First-principles data

compound & system & functional & remark & energy of the adsorbed products relative to the separated reactants [eV] \\
\hline
pristine Cu(111) & reaction AlMe3 → C3H8Al* + H* (by C-H scission; AlMe3 = trimethylaluminium) at a full inhibitor layer of butanethiol (bound by BuSH → C4H9S* + ½ H2; 6.1 per nm²), less one molecule per cell,, 1.48 nm² supercell & optB88-vdW//r²SCAN+rVV10 & not checked against measurements & -0.11 \\